With DFT-PBE, we obtain for a (001) slab of CsCl (caesium chloride) (about 11 Å thick, with Tl for the outermost Cs) an average nearest-neighbor distance of 3.268 angstrom, a distance between the outermost atomic planes of 6.659 angstrom and a distance from a substituent to the closest unsubstituted atom of the slab of 3.207 angstrom.
Calculations on the (100) surface of MoPtNi in Imm2 (6.7 Å film) with DFT-PBEsol yield an average nearest-neighbor distance of 2.530 angstrom, a geometric slab thickness excluding atomic radii of 5.246 angstrom and a shortest interatomic contact of 2.482 angstrom.
Calculations on the PdPb₂(101) surface in No. 140 (8.9 Å film) with DFT-PBEsol yield an average nearest-neighbor distance of 2.829 angstrom, a geometric slab thickness excluding atomic radii of 7.237 angstrom and a shortest interatomic contact of 2.743 angstrom.
With DFT-PBEsol, we obtain for a nanosheet of Bi₂BrI₃Cl₂ an average nearest-neighbor distance of 2.865 angstrom, a distance between the outermost atomic planes of 3.734 angstrom, a lattice parameter a of 7.169 angstrom, a unit cell dimension b of 7.379 angstrom, a mean nearest-neighbour (NN) distance of iodine for a coordination number of 2 of 3.060 angstrom and a mean nearest-neighbour (NN) distance of chlorine for a coordination number of 2 of 2.739 angstrom.
Calculations on the (010) surface of BaGa2As2 in P21/c (20.2 Å film) with DFT-PBE yield an average nearest-neighbor distance of 2.660 angstrom, a geometric slab thickness excluding atomic radii of 18.77 angstrom and a shortest interatomic contact of 2.321 angstrom.
With PBE+D3(BJ), we obtain for a nanosheet of Sb₂Se₂Te in No. 160 (1 layer) an average nearest-neighbor distance of 2.905 angstrom, a distance between the outermost atomic planes of 6.985 angstrom and a lattice parameter a of 4.087 angstrom.
Calculations on the (110) surface of LuAuSn in F-43m (11.8 Å film) with DFT-PBE yield an average nearest-neighbor distance of 2.860 angstrom, a geometric slab thickness excluding atomic radii of 9.975 angstrom and a shortest interatomic contact of 2.785 angstrom.
Calculations on a nanosheet of PbSnO₂ in No. 129 (5 layers) with PBE+D3(BJ) yield an average nearest-neighbor distance of 2.279 angstrom, a distance between the outermost atomic planes of 22.28 angstrom and a mean interlayer d-spacing of 4.973 angstrom.
With DFT-PBEsol, we obtain for the (11-20) surface of HfMoN2 in P-6m2 (5.4 Å film) an average nearest-neighbor distance of 2.089 angstrom, a geometric slab thickness excluding atomic radii of 4.333 angstrom and a shortest interatomic contact of 2.003 angstrom.
With DFT-PBEsol, we obtain for the (101̄0) surface plane of TiSi (titanium monosilicide) in No. 194 (8.9 Å film) an average nearest-neighbor distance of 2.496 angstrom, a geometric slab thickness excluding atomic radii of 7.126 angstrom and a shortest interatomic contact of 2.471 angstrom.
Calculations on the Zr₂NbMoC₄(010) surface in No. 12 (8.0 Å film) with DFT-PBE yield an average nearest-neighbor distance of 2.139 angstrom, a geometric slab thickness excluding atomic radii of 6.430 angstrom and a shortest interatomic contact of 2.014 angstrom.
Calculations on the ordered Mg₀.₅Zn₀.₅O(112̄0) surface in No. 156 (8.2 Å film) with DFT-PBEsol yield an average nearest-neighbor distance of 1.923 angstrom, a geometric slab thickness excluding atomic radii of 6.575 angstrom and a shortest interatomic contact of 1.866 angstrom.